Relaxed structures from a DFT study of Sn on Nb's site at the 1/2⟨111⟩ screw dislocation in Nb (Im-3m)

They can include metastable forms and reference structures, such as a clean host or a free molecule. Learned potentials proposed many of the starting structures, and made any amorphous part.

The defect in the dipole's cell (Nb404Sn), relaxed in PBEsol with the first 222 atoms held:
405
Lattice="20.0833 -20.8592 1.4861 20.0833 20.8592 -1.4861 0 0 8.5031" pbc="T T T"
Nb 20.99 17.399 -1.175
Nb 27.617 10.427 -0.593
Nb 15.645 8.146 -0.403
Nb 23.689 8.079 -0.38
Nb 15.648 12.7 -0.422
Nb 23.69 12.772 -0.394
Nb 19.711 10.424 -0.332
Nb 19.703 15.042 -0.294
Nb 34.175 3.365 -0.151
Nb 15.62 3.591 -0.241
Nb 6.013 5.881 -0.106
Nb 19.572 19.676 -0.13
Nb 10.142 3.651 0.221
Nb 36.981 -1.276 0.408
Nb 4.822 -1.022 0.353
Nb 26.309 8.07 0.441
Nb 26.31 12.783 0.428
Nb 14.277 5.873 0.534
Nb 14.278 10.423 0.451
Nb 11.457 -8.085 0.644
Nb 11.462 -3.385 0.558
Nb 18.362 8.129 0.621
Nb 22.372 10.425 0.586
Nb 18.365 12.718 0.604
Nb 22.359 15.099 0.624
Nb 8.775 1.329 0.714
Nb 36.821 3.387 0.676
Nb 4.669 3.598 0.686
Nb 18.322 17.317 0.713
Nb 7.535 -5.726 0.917
Nb 14.212 1.311 0.86
Nb 32.847 5.721 0.962
Nb 8.76 5.883 1.038
Nb 3.562 -3.392 1.203
Nb 7.447 -1.036 1.178
Nb 28.925 8.08 1.235
Nb 18.022 -15.104 1.255
Nb 12.903 8.155 1.34
Nb 14.072 -8.076 1.438
Nb 25.001 10.426 1.438
Nb 14.071 -12.788 1.451
Nb 35.56 1.017 1.526
Nb 3.401 1.272 1.47
Nb 12.898 3.611 1.486
Nb 17.011 10.423 1.508
Nb 24.991 15.132 1.475
Nb 17.003 5.857 1.586
Nb 21.045 8.102 1.573
Nb 21.047 12.747 1.558
Nb 17.01 14.989 1.551
Nb 10.149 -10.432 1.682
Nb 10.148 -5.739 1.67
Nb 10.145 -1.034 1.655
Nb 20.99 17.399 1.659
Nb 7.389 3.617 1.793
Nb 20.809 -19.681 2.008
Nb 6.207 -3.37 2.03
Nb 31.542 8.079 2.007
Nb 12.847 -1.041 2.131
Nb 20.678 -15.047 2.173
Nb 11.53 5.879 2.225
Nb 27.617 10.427 2.242
Nb 16.691 -12.777 2.273
Nb 2.158 -1.094 2.29
Nb 12.761 -5.727 2.421
Nb 38.224 1.089 2.424
Nb 6.077 1.315 2.434
Nb 15.645 8.146 2.431
Nb 15.648 12.7 2.413
Nb 23.69 12.772 2.44
Nb 12.764 -10.432 2.472
Nb 23.689 8.079 2.455
Nb 19.711 10.424 2.502
Nb 19.703 15.042 2.541
Nb 11.511 1.324 2.578
Nb 15.62 3.591 2.593
Nb 8.84 -8.084 2.707
Nb 34.175 3.365 2.683
Nb 6.013 5.881 2.729
Nb 19.572 19.676 2.705
Nb 8.831 -3.384 2.768
Nb 19.392 -17.403 3.054
Nb 10.142 3.651 3.055
Nb 15.39 -15.137 3.239
Nb 23.371 -14.994 3.162
Nb 36.981 -1.276 3.243
Nb 4.822 -1.022 3.187
Nb 15.38 -10.431 3.275
Nb 26.309 8.07 3.276
Nb 14.278 10.423 3.285
Nb 26.31 12.783 3.262
Nb 11.462 -3.385 3.392
Nb 14.277 5.873 3.369
Nb 22.372 10.425 3.42
Nb 18.365 12.718 3.439
Nb 11.457 -8.085 3.478
Nb 8.775 1.329 3.548
Nb 36.821 3.387 3.51
Nb 4.669 3.598 3.52
Nb 18.362 8.129 3.456
Nb 22.359 15.099 3.459
Nb 18.322 17.317 3.547
Nb 14.212 1.311 3.694
Nb 7.535 -5.726 3.752
Nb 32.847 5.721 3.796
Nb 8.76 5.883 3.872
Nb 22.059 -17.322 4
Nb 3.562 -3.392 4.038
Nb 7.447 -1.036 4.012
Nb 18.022 -15.104 4.089
Nb 28.925 8.08 4.069
Nb 12.903 8.155 4.175
Nb 14.071 -12.788 4.286
Nb 14.072 -8.076 4.272
Nb 3.401 1.272 4.305
Nb 12.898 3.611 4.321
Nb 17.011 10.423 4.342
Nb 25.001 10.426 4.272
Nb 24.991 15.132 4.309
Nb 35.56 1.017 4.36
Nb 17.003 5.857 4.421
Nb 21.044 8.102 4.407
Nb 21.047 12.747 4.392
Nb 17.01 14.989 4.386
Nb 10.149 -10.432 4.517
Nb 10.148 -5.739 4.504
Nb 10.145 -1.034 4.489
Nb 20.99 17.399 4.494
Nb 7.389 3.617 4.627
Nb 20.809 -19.681 4.843
Nb 31.542 8.079 4.841
Nb 6.207 -3.37 4.864
Nb 20.678 -15.047 5.007
Nb 12.847 -1.041 4.966
Nb 16.691 -12.777 5.107
Nb 2.158 -1.094 5.124
Nb 11.53 5.879 5.059
Nb 27.617 10.427 5.076
Nb 15.648 12.7 5.247
Nb 12.764 -10.432 5.306
Nb 12.761 -5.727 5.255
Nb 38.224 1.089 5.258
Nb 6.077 1.315 5.268
Nb 15.645 8.146 5.265
Nb 23.689 8.079 5.289
Nb 19.711 10.424 5.336
Nb 23.69 12.772 5.275
Nb 11.511 1.324 5.412
Nb 15.62 3.591 5.428
Nb 19.703 15.042 5.375
Nb 8.84 -8.084 5.541
Nb 34.175 3.365 5.518
Nb 19.572 19.676 5.539
Nb 8.831 -3.384 5.602
Nb 6.013 5.881 5.563
Nb 19.392 -17.404 5.888
Nb 10.142 3.651 5.89
Nb 23.371 -14.994 5.996
Nb 4.822 -1.022 6.022
Nb 15.39 -15.137 6.073
Nb 15.38 -10.431 6.11
Nb 36.981 -1.276 6.077
Nb 26.309 8.07 6.11
Nb 14.278 10.423 6.12
Nb 26.31 12.783 6.096
Nb 11.462 -3.385 6.226
Nb 14.277 5.873 6.203
Nb 11.457 -8.085 6.313
Nb 36.821 3.387 6.344
Nb 18.362 8.129 6.29
Nb 22.372 10.425 6.254
Nb 18.365 12.718 6.273
Nb 22.359 15.099 6.293
Nb 8.775 1.329 6.382
Nb 4.669 3.598 6.355
Nb 18.322 17.317 6.382
Nb 14.212 1.311 6.529
Nb 7.535 -5.726 6.586
Nb 32.847 5.721 6.63
Nb 8.76 5.883 6.706
Nb 22.059 -17.322 6.834
Nb 7.447 -1.036 6.847
Nb 18.022 -15.104 6.923
Nb 3.562 -3.392 6.872
Nb 28.925 8.08 6.903
Nb 12.903 8.155 7.009
Nb 14.071 -12.788 7.12
Nb 14.072 -8.075 7.106
Nb 3.401 1.272 7.139
Nb 25.001 10.426 7.107
Nb 24.991 15.132 7.143
Nb 35.56 1.017 7.195
Nb 12.898 3.611 7.155
Nb 21.045 8.102 7.242
Nb 17.011 10.423 7.177
Nb 21.047 12.747 7.226
Nb 17.01 14.989 7.22
Nb 10.148 -5.739 7.339
Nb 10.145 -1.034 7.324
Nb 17.003 5.857 7.255
Nb 10.149 -10.432 7.351
Nb 7.389 3.617 7.461
Nb 20.809 -19.681 7.677
Nb 6.207 -3.37 7.699
Nb 31.542 8.079 7.675
Nb 20.678 -15.047 7.841
Nb 12.847 -1.041 7.8
Nb 16.691 -12.777 7.942
Nb 11.53 5.879 7.894
Nb 2.158 -1.094 7.958
Nb 12.764 -10.432 8.14
Nb 12.761 -5.727 8.089
Nb 38.224 1.089 8.092
Nb 6.077 1.315 8.103
Nb 11.511 1.324 8.247
Nb 8.84 -8.084 8.375
Nb 8.831 -3.384 8.437
Nb 19.392 -17.403 8.723
Nb 23.371 -14.994 8.831
Nb 15.39 -15.137 8.907
Nb 15.38 -10.431 8.944
Nb 22.059 -17.322 9.669
Nb 11.532 10.424 -0.656
Nb 19.696 5.812 -0.26
Nb 23.646 3.403 -0.239
Nb 19.557 1.183 -0.065
Nb 15.473 -1.028 0.122
Nb 30.228 1.024 0.236
Nb 30.236 5.732 0.212
Nb 10.149 8.154 0.206
Nb 27.523 -3.644 0.41
Nb 26.296 3.37 0.591
Nb 32.934 1.03 0.701
Nb 22.357 5.759 0.654
Nb 31.624 -5.886 0.833
Nb 18.311 3.537 0.764
Nb 22.215 1.144 0.882
Nb 26.138 -1.336 1.002
Nb 18.137 -1.096 1.021
Nb 22.092 -3.53 1.107
Nb 18.032 -5.758 1.225
Nb 35.712 -3.6 1.191
Nb 31.598 -1.333 1.155
Nb 22.014 -12.724 1.275
Nb 18.009 -10.429 1.294
Nb 22.006 -8.166 1.274
Nb 26.111 -5.903 1.338
Nb 14.091 -3.373 1.293
Nb 28.92 3.375 1.327
Nb 12.913 12.695 1.32
Nb 26.106 -10.442 1.427
Nb 24.995 5.725 1.507
Nb 30.242 -8.165 1.669
Nb 30.251 -3.654 1.667
Nb 20.984 3.458 1.708
Nb 24.905 1.024 1.764
Nb 16.888 1.268 1.826
Nb 20.813 -1.182 1.949
Nb 34.369 -5.883 1.98
Nb 31.55 3.376 1.95
Nb 20.704 -5.805 2.133
Nb 24.759 -3.598 2.146
Nb 16.743 -3.395 2.119
Nb 28.841 -1.337 2.122
Nb 20.671 -10.426 2.211
Nb 11.53 10.424 2.178
Nb 24.731 -12.71 2.301
Nb 24.745 -8.155 2.274
Nb 16.694 -8.084 2.26
Nb 34.301 -1.319 2.276
Nb 27.624 5.721 2.295
Nb 28.859 -10.436 2.531
Nb 28.849 -5.89 2.474
Nb 27.533 1.032 2.586
Nb 23.649 3.402 2.604
Nb 19.695 5.813 2.573
Nb 19.559 1.179 2.776
Nb 32.991 -3.619 2.914
Nb 23.483 -1.265 2.903
Nb 19.397 -3.46 3.012
Nb 15.473 -1.028 2.957
Nb 30.236 5.733 3.046
Nb 10.152 8.149 3.039
Nb 19.339 -8.098 3.145
Nb 23.391 -5.862 3.143
Nb 30.226 1.022 3.071
Nb 19.332 -12.754 3.157
Nb 23.375 -10.429 3.208
Nb 15.39 -5.726 3.21
Nb 27.471 -3.627 3.236
Nb 27.476 -12.705 3.39
Nb 27.489 -8.176 3.366
Nb 26.293 3.365 3.424
Nb 32.931 1.029 3.535
Nb 22.356 5.758 3.49
Nb 18.312 3.537 3.6
Nb 31.62 -5.886 3.67
Nb 22.23 1.109 3.703
Nb 26.153 -1.314 3.837
Nb 22.077 -3.53 3.941
Nb 18.143 -1.093 3.852
Nb 35.713 -3.6 4.025
Nb 31.592 -1.339 3.986
Nb 22.013 -12.723 4.11
Nb 18.01 -10.43 4.129
Nb 22.021 -8.136 4.093
Nb 18.034 -5.761 4.057
Nb 14.087 -3.373 4.127
Nb 26.107 -5.886 4.166
Nb 28.923 3.379 4.163
Nb 12.912 12.695 4.152
Nb 26.101 -10.438 4.256
Nb 24.996 5.725 4.339
Nb 30.248 -8.161 4.497
Nb 30.233 -3.654 4.49
Nb 20.983 3.46 4.542
Nb 24.9 1.028 4.603
Nb 16.887 1.267 4.658
Nb 34.369 -5.882 4.816
Nb 20.814 -1.179 4.791
Nb 31.552 3.376 4.782
Nb 24.764 -3.59 4.928
Nb 20.671 -10.424 5.048
Nb 20.707 -5.803 4.986
Nb 16.742 -3.394 4.953
Nb 28.848 -1.344 4.976
Nb 11.532 10.423 5.013
Nb 24.732 -12.709 5.132
Nb 24.739 -8.151 5.117
Nb 16.695 -8.083 5.091
Nb 34.301 -1.319 5.109
Nb 27.624 5.721 5.13
Nb 28.85 -5.884 5.316
Nb 28.858 -10.434 5.366
Nb 27.544 1.054 5.406
Nb 23.643 3.399 5.432
Nb 19.698 5.809 5.407
Nb 19.561 1.185 5.605
Nb 32.987 -3.619 5.749
Nb 23.476 -1.247 5.73
Nb 19.37 -3.457 5.834
Nb 15.473 -1.028 5.792
Nb 30.235 1.025 5.902
Nb 30.237 5.733 5.88
Nb 10.15 8.152 5.872
Nb 19.334 -12.751 5.99
Nb 23.368 -10.432 6.039
Nb 19.341 -8.103 5.977
Nb 23.407 -5.844 5.979
Nb 15.391 -5.726 6.045
Nb 27.452 -3.624 6.072
Nb 27.475 -12.706 6.224
Nb 27.511 -8.208 6.187
Nb 26.296 3.371 6.261
Nb 22.358 5.76 6.323
Nb 32.934 1.032 6.37
Nb 18.31 3.536 6.433
Nb 31.625 -5.886 6.504
Nb 22.235 1.098 6.541
Nb 26.171 -1.257 6.662
Nb 18.139 -1.093 6.693
Nb 22.026 -3.513 6.765
Nb 31.597 -1.337 6.822
Nb 22.013 -12.725 6.944
Nb 22.031 -8.118 6.928
Nb 18.03 -5.759 6.895
Nb 35.711 -3.6 6.858
Nb 18.008 -10.429 6.963
Nb 26.149 -5.978 6.984
Nb 14.089 -3.373 6.961
Nb 28.923 3.378 6.999
Nb 12.911 12.696 6.988
Nb 26.102 -10.445 7.096
Nb 24.996 5.724 7.174
Nb 30.247 -8.165 7.339
Nb 30.22 -3.656 7.322
Nb 24.898 1.039 7.432
Nb 20.981 3.465 7.368
Nb 16.887 1.268 7.493
Nb 34.371 -5.882 7.65
Nb 20.803 -1.169 7.622
Nb 31.551 3.378 7.619
Nb 20.698 -5.81 7.812
Sn 24.785 -3.588 7.789
Nb 16.74 -3.396 7.794
Nb 28.862 -1.331 7.801
Nb 20.668 -10.43 7.873
Nb 24.746 -8.169 7.948
Nb 16.695 -8.084 7.927
Nb 34.303 -1.32 7.943
Nb 24.731 -12.711 7.967
Nb 27.625 5.723 7.964
Nb 28.859 -5.898 8.149
Nb 28.862 -10.441 8.208
Nb 27.522 1.022 8.258
Nb 32.99 -3.618 8.581
Nb 23.433 -1.183 8.586
Nb 19.417 -3.46 8.679
Nb 19.333 -12.753 8.826
Nb 19.338 -8.106 8.808
Nb 23.372 -5.923 8.825
Nb 23.372 -10.435 8.87
Nb 15.39 -5.727 8.879
Nb 27.481 -8.169 9.033
Nb 27.475 -12.706 9.059

The defect in the dipole's cell (Nb404Sn), relaxed in PBEsol with the first 222 atoms held:
405
Lattice="20.0833 -20.8592 1.4861 20.0833 20.8592 -1.4861 0 0 8.5031" pbc="T T T"
Nb 20.99 17.399 -1.175
Nb 27.617 10.427 -0.593
Nb 15.645 8.146 -0.403
Nb 15.648 12.7 -0.422
Nb 23.69 12.772 -0.394
Nb 19.711 10.424 -0.332
Nb 19.703 15.042 -0.294
Nb 15.62 3.591 -0.241
Nb 6.013 5.881 -0.106
Nb 19.572 19.676 -0.13
Nb 10.142 3.651 0.221
Nb 10.147 8.156 0.206
Nb 4.822 -1.022 0.353
Nb 26.31 12.783 0.428
Nb 14.277 5.873 0.534
Nb 14.278 10.423 0.451
Nb 11.457 -8.085 0.644
Nb 11.462 -3.385 0.558
Nb 18.362 8.129 0.621
Nb 22.372 10.425 0.586
Nb 18.365 12.718 0.604
Nb 22.359 15.099 0.624
Nb 8.775 1.329 0.714
Nb 36.821 3.387 0.676
Nb 4.669 3.598 0.686
Nb 18.322 17.317 0.713
Nb 7.535 -5.726 0.917
Nb 14.212 1.311 0.86
Nb 8.76 5.883 1.038
Nb 3.562 -3.392 1.203
Nb 7.447 -1.036 1.178
Nb 18.022 -15.104 1.255
Nb 22.016 -12.722 1.275
Nb 18.009 -10.43 1.293
Nb 14.088 -3.372 1.294
Nb 12.903 8.155 1.34
Nb 14.072 -8.076 1.438
Nb 25.001 10.426 1.438
Nb 14.071 -12.788 1.451
Nb 3.401 1.272 1.47
Nb 12.898 3.611 1.486
Nb 17.011 10.423 1.508
Nb 24.991 15.132 1.475
Nb 17.003 5.857 1.586
Nb 21.047 12.747 1.558
Nb 17.01 14.989 1.551
Nb 10.149 -10.432 1.682
Nb 10.148 -5.739 1.67
Nb 10.145 -1.034 1.655
Nb 20.99 17.399 1.659
Nb 7.389 3.617 1.793
Nb 20.809 -19.681 2.008
Nb 6.207 -3.37 2.03
Nb 12.847 -1.041 2.131
Nb 20.678 -15.047 2.173
Nb 11.53 5.879 2.225
Nb 27.617 10.427 2.242
Nb 16.691 -12.777 2.273
Nb 24.733 -12.705 2.3
Nb 16.692 -8.084 2.259
Nb 2.158 -1.094 2.29
Nb 12.761 -5.727 2.421
Nb 38.224 1.089 2.424
Nb 6.077 1.315 2.434
Nb 15.645 8.146 2.431
Nb 15.648 12.7 2.413
Nb 23.69 12.772 2.44
Nb 12.764 -10.432 2.472
Nb 19.711 10.424 2.502
Nb 19.703 15.042 2.541
Nb 11.511 1.324 2.578
Nb 15.62 3.591 2.593
Nb 8.84 -8.084 2.707
Nb 6.013 5.881 2.729
Nb 19.572 19.676 2.705
Nb 8.831 -3.384 2.768
Nb 10.147 8.156 3.04
Nb 19.392 -17.403 3.054
Nb 10.142 3.651 3.055
Nb 15.39 -15.137 3.239
Nb 23.371 -14.994 3.162
Nb 19.334 -12.752 3.156
Nb 15.388 -5.726 3.211
Nb 4.822 -1.022 3.187
Nb 15.38 -10.431 3.275
Nb 14.278 10.423 3.285
Nb 26.31 12.783 3.262
Nb 27.473 -12.699 3.39
Nb 11.462 -3.385 3.392
Nb 14.277 5.873 3.369
Nb 22.372 10.425 3.42
Nb 18.365 12.718 3.439
Nb 11.457 -8.085 3.478
Nb 8.775 1.329 3.548
Nb 36.821 3.387 3.51
Nb 4.669 3.598 3.52
Nb 18.362 8.129 3.456
Nb 22.359 15.099 3.459
Nb 18.322 17.317 3.547
Nb 14.212 1.311 3.694
Nb 7.535 -5.726 3.752
Nb 8.76 5.883 3.872
Nb 22.059 -17.322 4
Nb 3.562 -3.392 4.038
Nb 7.447 -1.036 4.012
Nb 18.022 -15.104 4.089
Nb 22.016 -12.722 4.109
Nb 18.009 -10.43 4.128
Nb 14.088 -3.372 4.128
Nb 12.903 8.155 4.175
Nb 14.071 -12.788 4.286
Nb 14.072 -8.076 4.272
Nb 3.401 1.272 4.305
Nb 12.898 3.611 4.321
Nb 17.011 10.423 4.342
Nb 25.001 10.426 4.272
Nb 24.991 15.132 4.309
Nb 17.003 5.857 4.421
Nb 21.047 12.747 4.392
Nb 17.01 14.989 4.386
Nb 10.149 -10.432 4.517
Nb 10.148 -5.739 4.504
Nb 10.145 -1.034 4.489
Nb 20.99 17.399 4.494
Nb 7.389 3.617 4.627
Nb 20.809 -19.681 4.843
Nb 6.207 -3.37 4.864
Nb 20.678 -15.047 5.007
Nb 12.847 -1.041 4.966
Nb 16.691 -12.777 5.107
Nb 24.733 -12.705 5.135
Nb 16.692 -8.084 5.093
Nb 2.158 -1.094 5.124
Nb 11.53 5.879 5.059
Nb 27.617 10.427 5.076
Nb 15.648 12.7 5.247
Nb 12.764 -10.432 5.306
Nb 12.761 -5.727 5.255
Nb 38.224 1.089 5.258
Nb 6.077 1.315 5.268
Nb 15.645 8.146 5.265
Nb 19.711 10.424 5.336
Nb 23.69 12.772 5.275
Nb 11.511 1.324 5.412
Nb 15.62 3.591 5.428
Nb 19.703 15.042 5.375
Nb 8.84 -8.084 5.541
Nb 19.572 19.676 5.539
Nb 8.831 -3.384 5.602
Nb 6.013 5.881 5.563
Nb 19.392 -17.404 5.888
Nb 10.142 3.651 5.89
Nb 10.147 8.156 5.874
Nb 23.371 -14.994 5.996
Nb 19.334 -12.752 5.99
Nb 15.388 -5.726 6.045
Nb 4.822 -1.022 6.022
Nb 15.39 -15.137 6.073
Nb 15.38 -10.431 6.11
Nb 14.278 10.423 6.12
Nb 26.31 12.783 6.096
Nb 27.473 -12.699 6.225
Nb 11.462 -3.385 6.226
Nb 14.277 5.873 6.203
Nb 11.457 -8.085 6.313
Nb 36.821 3.387 6.344
Nb 18.362 8.129 6.29
Nb 22.372 10.425 6.254
Nb 18.365 12.718 6.273
Nb 22.359 15.099 6.293
Nb 8.775 1.329 6.382
Nb 4.669 3.598 6.355
Nb 18.322 17.317 6.382
Nb 14.212 1.311 6.529
Nb 7.535 -5.726 6.586
Nb 8.76 5.883 6.706
Nb 22.059 -17.322 6.834
Nb 7.447 -1.036 6.847
Nb 18.022 -15.104 6.923
Nb 22.016 -12.722 6.943
Nb 3.562 -3.392 6.872
Nb 18.009 -10.43 6.962
Nb 14.088 -3.372 6.962
Nb 12.903 8.155 7.009
Nb 14.071 -12.788 7.12
Nb 14.072 -8.075 7.106
Nb 3.401 1.272 7.139
Nb 25.001 10.426 7.107
Nb 24.991 15.132 7.143
Nb 12.898 3.611 7.155
Nb 17.011 10.423 7.177
Nb 21.047 12.747 7.226
Nb 17.01 14.989 7.22
Nb 10.148 -5.739 7.339
Nb 10.145 -1.034 7.324
Nb 17.003 5.857 7.255
Nb 10.149 -10.432 7.351
Nb 7.389 3.617 7.461
Nb 20.809 -19.681 7.677
Nb 6.207 -3.37 7.699
Nb 20.678 -15.047 7.841
Nb 12.847 -1.041 7.8
Nb 16.691 -12.777 7.942
Nb 16.692 -8.084 7.927
Nb 11.53 5.879 7.894
Nb 24.733 -12.705 7.969
Nb 2.158 -1.094 7.958
Nb 12.764 -10.432 8.14
Nb 12.761 -5.727 8.089
Nb 38.224 1.089 8.092
Nb 6.077 1.315 8.103
Nb 11.511 1.324 8.247
Nb 8.84 -8.084 8.375
Nb 8.831 -3.384 8.437
Nb 19.392 -17.403 8.723
Nb 23.371 -14.994 8.831
Nb 19.334 -12.752 8.824
Nb 15.39 -15.137 8.907
Nb 15.38 -10.431 8.944
Nb 15.388 -5.726 8.88
Nb 27.473 -12.699 9.059
Nb 22.059 -17.322 9.669
Nb 11.53 10.421 -0.655
Nb 23.691 8.089 -0.382
Nb 19.692 5.813 -0.265
Nb 34.17 3.364 -0.15
Nb 19.564 1.181 -0.068
Nb 15.474 -1.028 0.119
Nb 30.218 1.021 0.22
Nb 30.235 5.729 0.213
Nb 27.519 -3.72 0.414
Nb 36.98 -1.274 0.409
Nb 26.314 8.074 0.442
Nb 26.28 3.386 0.58
Nb 22.351 5.769 0.641
Nb 32.924 1.029 0.7
Nb 18.309 3.534 0.762
Nb 31.637 -5.893 0.85
Nb 22.222 1.111 0.854
Sn 26.185 -1.266 0.996
Nb 18.139 -1.098 1.021
Nb 32.845 5.719 0.961
Nb 22.082 -3.526 1.111
Nb 18.027 -5.756 1.223
Nb 35.716 -3.599 1.194
Nb 31.595 -1.336 1.17
Nb 28.928 8.08 1.234
Nb 22.019 -8.128 1.252
Nb 28.906 3.356 1.319
Nb 12.916 12.691 1.326
Nb 26.101 -10.433 1.428
Nb 26.118 -5.892 1.352
Nb 35.555 1.02 1.528
Nb 24.996 5.737 1.496
Nb 21.043 8.107 1.572
Nb 30.244 -8.175 1.687
Nb 30.254 -3.675 1.672
Nb 20.97 3.463 1.699
Nb 24.834 1.126 1.76
Nb 16.888 1.265 1.822
Nb 20.827 -1.184 1.937
Nb 31.54 3.37 1.944
Nb 34.373 -5.883 1.986
Nb 31.542 8.076 2.006
Nb 20.688 -5.807 2.138
Nb 16.738 -3.395 2.116
Nb 20.67 -10.427 2.213
Nb 24.78 -3.624 2.152
Nb 28.904 -1.394 2.243
Nb 11.529 10.423 2.182
Nb 24.737 -8.151 2.281
Nb 34.303 -1.315 2.28
Nb 27.623 5.72 2.29
Nb 28.856 -10.439 2.537
Nb 28.864 -5.909 2.493
Nb 27.509 1.009 2.528
Nb 23.69 8.086 2.452
Nb 23.613 3.446 2.606
Nb 19.693 5.813 2.57
Nb 34.169 3.363 2.683
Nb 19.564 1.176 2.765
Nb 33 -3.619 2.923
Nb 23.509 -1.249 2.866
Nb 19.404 -3.46 3.002
Nb 15.475 -1.028 2.954
Nb 30.235 5.725 3.041
Nb 19.339 -8.105 3.14
Nb 23.374 -5.875 3.137
Nb 30.211 1.01 3.066
Nb 23.368 -10.426 3.206
Nb 36.981 -1.274 3.244
Nb 27.513 -3.679 3.274
Nb 26.313 8.075 3.278
Nb 27.481 -8.177 3.38
Nb 26.288 3.364 3.409
Nb 32.925 1.028 3.535
Nb 22.354 5.761 3.485
Nb 18.31 3.534 3.598
Nb 31.632 -5.894 3.686
Nb 22.238 1.094 3.689
Nb 18.145 -1.099 3.847
Nb 32.845 5.717 3.794
Nb 22.09 -3.528 3.933
Nb 26.19 -1.327 3.858
Nb 35.717 -3.599 4.026
Nb 31.613 -1.338 4.006
Nb 22.02 -8.129 4.092
Nb 18.028 -5.757 4.059
Nb 28.918 3.371 4.146
Nb 28.928 8.077 4.067
Nb 26.111 -5.887 4.182
Nb 12.913 12.692 4.16
Nb 26.1 -10.433 4.264
Nb 25 5.737 4.337
Nb 35.558 1.02 4.362
Nb 21.042 8.109 4.405
Nb 30.241 -8.17 4.515
Nb 30.25 -3.662 4.504
Nb 20.974 3.458 4.539
Nb 24.897 1.033 4.584
Nb 16.889 1.265 4.655
Nb 34.373 -5.884 4.822
Nb 20.814 -1.185 4.775
Nb 31.542 3.37 4.78
Nb 31.543 8.077 4.84
Nb 20.669 -10.429 5.047
Nb 20.69 -5.802 4.977
Nb 24.774 -3.593 4.969
Nb 16.739 -3.394 4.95
Nb 11.532 10.419 5.016
Nb 24.739 -8.147 5.121
Nb 28.881 -1.37 5.066
Nb 34.309 -1.316 5.113
Nb 27.621 5.717 5.121
Nb 28.867 -5.906 5.333
Nb 23.689 8.086 5.288
Nb 28.857 -10.437 5.372
Nb 27.518 1.035 5.368
Nb 23.634 3.411 5.42
Nb 19.694 5.813 5.405
Nb 34.173 3.365 5.517
Nb 19.569 1.181 5.595
Nb 23.498 -1.257 5.697
Nb 32.997 -3.617 5.759
Nb 19.404 -3.464 5.834
Nb 15.472 -1.028 5.788
Nb 30.219 1.018 5.903
Nb 30.235 5.731 5.878
Nb 23.367 -10.425 6.041
Nb 19.339 -8.105 5.975
Nb 23.383 -5.856 5.961
Nb 27.488 -3.631 6.082
Nb 36.981 -1.275 6.078
Nb 26.313 8.074 6.108
Nb 27.477 -8.172 6.21
Nb 26.284 3.373 6.249
Nb 22.354 5.763 6.319
Nb 32.931 1.03 6.369
Nb 18.309 3.534 6.431
Nb 31.638 -5.888 6.516
Nb 22.238 1.098 6.525
Nb 26.162 -1.306 6.646
Nb 32.846 5.718 6.629
Nb 18.143 -1.096 6.681
Nb 22.093 -3.524 6.79
Nb 31.61 -1.331 6.837
Nb 22.022 -8.124 6.929
Nb 18.027 -5.757 6.891
Nb 35.716 -3.599 6.862
Nb 28.929 8.078 6.903
Nb 26.108 -5.875 7.021
Nb 28.925 3.39 6.973
Nb 12.913 12.692 6.994
Nb 26.101 -10.431 7.096
Nb 35.559 1.02 7.196
Nb 24.993 5.735 7.166
Nb 21.044 8.106 7.239
Nb 30.237 -8.164 7.347
Nb 30.236 -3.643 7.337
Nb 24.878 1.057 7.407
Nb 20.974 3.466 7.368
Nb 16.889 1.266 7.49
Nb 20.779 -1.181 7.594
Nb 31.546 3.374 7.611
Nb 34.374 -5.885 7.655
Nb 31.543 8.077 7.674
Nb 20.691 -5.805 7.81
Nb 24.794 -3.559 7.811
Nb 16.74 -3.394 7.785
Nb 20.67 -10.426 7.881
Nb 28.838 -1.361 7.885
Nb 24.734 -8.147 7.954
Nb 34.305 -1.315 7.95
Nb 27.623 5.724 7.96
Nb 28.856 -10.437 8.205
Nb 28.887 -5.933 8.157
Nb 27.526 1.079 8.187
Nb 23.635 3.404 8.259
Nb 23.43 -1.232 8.523
Nb 32.998 -3.615 8.59
Nb 19.4 -3.46 8.672
Nb 19.339 -8.105 8.809
Nb 23.394 -5.831 8.796
Nb 23.368 -10.425 8.875
Nb 27.478 -8.179 9.047
